OH_S defect in free-standing single-layer 2H-MoS₂ | r²SCAN+rVV10 (remark: a lower bound, as the guest's own compounds aren't counted; not checked against measurements) | formation energy when neutral (Mo-rich, with O from O2 gas and H from H2 gas): -1.82 eV | formation energy when neutral (S-rich, with O from O2 gas and H from H2 gas): -0.43 eV
unsupported 2-cation-layer slab model of the rutile (P42/mnm) TiO₂ (110) surface, uncovered surfaces | r²SCAN on r²SCAN+rVV10 geometries (remark: not checked against measurements) | surface energy (mean of both faces): 0.5 J/m² | magnitude of the difference between its faces' vacuum levels: 0.00 eV
amorphous 2:1:3 indium-gallium-zinc oxide, Zn atom (bonded to 5 O; 3.72 Å from the defect) at an O vacancy holding one H (charge +1; as H on metal; the missing O was bonded to 2 In and 2 Zn; nearest metals In at 1.9 Å, Zn at 1.9 Å, In at 2.4 Å, Zn at 2.4 Å and Zn at 3.7 Å) | DFT (r2SCAN) (remark: such values missed their lab check; a learned potential made the glass) | quadrupole coupling C_Q of ⁶⁷Zn: 15.6 MHz | field-gradient asymmetry η: 0.45
adsorbate-free W(110) surface, ordered monolayer of the sulfonic acid C4H10O3S (R-SO3H → RSO3* + ½ H2, R = butyl), 4.72 molecules/nm², 1 per cell | optB88-vdW on rev-vdW-DF2 geometries (remark: not checked against measurements; noisy by about 0.05 eV) | work function of the uncoated surface: 5.07 eV
gas-phase reaction GaH3(OH2) → GaH3 + H2O | ωB97M(2)//PBE0-D3(BJ) (remark: this method missed its lab check) | bond dissociation enthalpy at 298 K: 48.2 kJ/mol
gaseous [B(NHtBu)3]2 | PBE0-D3(BJ) (remark: a species has a lower, rearranged form) | B-N distance (centre to ligand): 1.432 Å | intrinsic atomic orbital charge on the central B: 0.37 e | Bader charge on the central B: 2.26 e | distance between the two central atoms: 3.932 Å
gas-phase dissociative electron attachment e⁻ + SiCpCl → SiCp⁻ (rearranged) + Cl | B2GP-PLYP-D3(BJ)//ωB97X-D3(BJ) (remark: not checked against measurements; a ground state's spin is unsure) | thermochemical threshold energy at 0 K: 3.91 eV
Si(100) (2×1) reconstructed surface with every dimer atom capped by one H, reaction MoCl5 → MoCl5* (in which the surface's Si-Si bond parts), 1.18 nm² supercell, gas pressure 10 Pa | transition-state theory on rev-vdW-DF2//r²SCAN+rVV10 (remark: this method missed its lab check on sticking probabilities; a spin crossing wasn't calculated; a structure isn't fully relaxed; other bonds change too; the product can fall back, so it assumes a further step that takes 1 s; with estimated vibrations) | log10 of the net rate per site in s⁻¹, ignoring competing reactions (150 °C): -13.4 | log10 of the net rate per site in s⁻¹, ignoring competing reactions (250 °C): -13.4 | log10 of the net rate per site in s⁻¹, ignoring competing reactions (350 °C): -13.4 | log10 of the net rate per site in s⁻¹, ignoring competing reactions (450 °C): -13.4
Cu/Cu(100), single adatom at a close-packed step | transition-state theory on r²SCAN+rVV10 (remark: this method missed its lab check on barriers) | rate per path of descending the step by a hop (25 °C): 0.0025 s⁻¹ | rate per path of descending the step by a hop (100 °C): 2.8 s⁻¹ | rate per path of descending the step by a hop (250 °C): 8600 s⁻¹ | rate per path of descending the step by a hop (400 °C): 730000 s⁻¹
decomposition of adsorbed Si₂H₆ to adsorbed SiH₃SiH₂ and adsorbed H on the silicon-terminated (10-11) face of hexagonal MoSi₂ | harmonic transition-state theory on r²SCAN+rVV10//rev-vdW-DF2 (remark: the same calculation in rev-vdW-DF2 missed its lab check on barriers; the saddle is mainly another motion than the bond's breaking) | log10 of the forward rate constant in s⁻¹ (200 °C): 9.6 | log10 of the forward rate constant in s⁻¹ (300 °C): 10.0 | log10 of the forward rate constant in s⁻¹ (400 °C): 10.3 | log10 of the reaction probability per collision from the gas (300 °C): -2.0
Ni_W point defect in suspended monolayer 2H-WS₂ | hybrid DFT (HSE06) (remark: such sites, shapes and spins missed their lab check) | Bader charge of the Ni atom (charge -1): 0.79 e | net spin moment (charge -2): 4 μB | distance from the Ni atom to its nearest neighbour, S (charge -2): 2.28 Å | Bader charge of the Ni atom (charge -2): 0.75 e
bare RuAl (110) substrate, intact adsorbed O2, adsorbate coverage of 1.00 per nm² | r²SCAN on r²SCAN+rVV10 geometries (remark: at best metastable, as a reacted form is lower) | work function with the adsorbate: 5.14 eV
hydroxyl-terminated α-Al₂O₃(0001) at a bridging OH coverage of 15.3 nm⁻², Al atom (bonded to C and 2 Cl, and to O of the surface) of intact adsorbed AlMeCl2, adsorbate coverage of 0.73 per nm² | r²SCAN ΔSCF on r²SCAN+rVV10 geometries (remark: its lab check passed, but had no case like this; its calibration, in a metal, may not carry over) | core-level Al 2p3/2 binding energy (from the vacuum level of the adsorbate-free surface, calibrated to one measured line): 78.69 eV
bare Mo(110) slab, C atom (bonded to 2 O and C, and to Mo of the surface) of intact adsorbed CF3COOH, adsorbate coverage of 0.89 per nm² | r²SCAN+rVV10 | shortest bond length C-O: 1.41 Å | longest bond length C-O: 1.46 Å | bond length C-C: 1.52 Å | bond length C-Mo (to the surface): 2.21 Å | height above the adsorbate-free surface's top heavy atom: 1.9 Å
amorphous 5:1:6 indium-gallium-zinc oxide, O atom (bonded to 2 In and 2 Zn; 3.18 Å from the defect) at an O vacancy holding one H (charge -1; as H on metal; the missing O was bonded to 2 In and 2 Zn; nearest metals Zn at 1.9 Å, In at 2.1 Å, In at 2.1 Å, Zn at 2.5 Å and In at 3.2 Å) | DFT (r2SCAN) (remark: not checked against measurements; a learned potential made the glass; it may ionize in a larger cell; metals trap two of the electrons, and in HSE06 such forms are almost never as stable as charge +1; without the cell's charged background, about 0.2 eV higher per unit of positive charge; with the core hole its sign may differ) | initial-state O 1s binding-energy shift (relative to its element's mean in the defect-free film): -0.25 eV | initial-state O 1s binding-energy shift (relative to the same atom without the defect): 0.01 eV
wurtzite AlN with 8.33% Mg and 8.33% Ti on the cation sublattice, (0001) film, +2% epitaxial strain, one Al₄₀Mg₄Ti₄N₄₈ SQS supercell | DFT-PBEsol (remark: the same calculation in r2SCAN+rVV10 missed its lab check) | optical permittivity perpendicular to c: 5.05 | optical permittivity along c: 5.44
the aqueous cleavage of the Si-N bond of SiH3-NHSiH3 (a cluster model of hydrogen-rich nitride or polysilazane) by F⁻, 3 further explicit waters, etchant at 1 mol/L, associative path | ωB97M-V/SMD//B3LYP-D4 (remark: this method missed its lab check; rough, as its top isn't a saddle; ωB97M-V's Si-N barriers are far below those from measured etch rates) | Gibbs energy barrier at 25 °C (largest rise from the reactants or any minimum reached first): 74.9 kJ/mol | log10 of the Eyring rate per bond in s⁻¹ (25 °C, 1 mol/L of etchant): -0.3 | log10 of the second-order Eyring rate constant per bond in L mol⁻¹ s⁻¹ (25 °C, dilute limit): -0.3
ferroelectric Pca2_1 Hf₀.₅Zr₀.₅O₂(001) film sandwiched between Ti-terminated TiN(111) electrodes under short-circuit conditions, 4 cation planes thick, ordered alloy, rock-salt TiN strained to fit the film, abrupt single-domain model, polarization counted from cubic fluorite, polarity named as it started, at the interface that the polarization points toward | r²SCAN+rVV10 (remark: not checked against measurements; the film didn't stay uniform, so its phase and any polarization are only the starting ones; the film reconstructed here) | areal density of contacts from the film's Zr to the electrode's Ti: 12.6 per nm² | shortest length of contacts from the film's Zr to the electrode's Ti: 2.87 Å | mean length of contacts from the film's Zr to the electrode's Ti: 3.31 Å
the gas-phase reaction PbH4 → PbH3 + H | PBE0-D3(BJ) | Pb-H distance to the leaving ligand in the reactant: 1.747 Å | total Wiberg-Mayer bond order to the leaving ligand: 0.95 | relaxed force constant of the bond that breaks: 202 N/m | Bader charge on the leaving ligand in the reactant: -0.24 e | electronic dissociation energy to unrelaxed fragments: 288 kJ/mol
the aqueous cleavage of the Si-C bond of Si(OH)F2-CH3 (a cluster model of a low-k organosilicate) by water, 3 further explicit waters, in pure water, associative path | r²SCAN-D4/SMD//B3LYP-D4 (remark: this method missed its lab check) | Gibbs energy barrier at 25 °C (largest rise from the reactants or any minimum reached first): 145.6 kJ/mol | log10 of the Eyring rate per bond in s⁻¹ (25 °C, in pure water): -12.7
gas-phase electron-impact dissociative ionization e + LaHCl₂ → LaHCl⁺ + Cl + 2e | CCSD(T)//ωB97X-D3(BJ) (remark: not checked against measurements) | thermochemical threshold energy at 0 K: 11.06 eV
atomic Zr adsorbed on Si-terminated ZrSi2(021) (axes c < a < b) | RPBE//rev-vdW-DF2 (remark: the same calculation in rev-vdW-DF2 missed its lab check) | formation energy (against Zr(s)): -0.44 eV
HCN* dissociation to CN* + H* at the (0001) surface of ruthenium | harmonic transition-state theory on RPBE//rev-vdW-DF2 | log10 of the forward rate constant in s⁻¹ (200 °C): 7.7 | log10 of the forward rate constant in s⁻¹ (300 °C): 8.7 | log10 of the forward rate constant in s⁻¹ (400 °C): 9.5 | log10 of the backward rate constant in s⁻¹ (300 °C, per site at unit coverages): 6.0 | log10 of the reaction probability per collision from the gas (300 °C): 0.0
bcc Mo(110) / Zr-terminated CuAl2-type Zr2Si(110) junction, bottom-up layer order, 10:3 surface-cell ratio, up to 1.5% applied strain, close-packed rows parallel | LAK + Landauer transport (remark: the same calculation in r2SCAN missed its lab check on sharp joins of pure metals; an idealized interface) | specific resistance: 4.55 fΩ m² | mean electron reflection probability (incident from the lower Mo): 86.3 % | mean electron reflection probability (incident from the upper Zr2Si): 47.8 % | Landauer conductance per area: 0.1474 ×10¹⁵ S/m²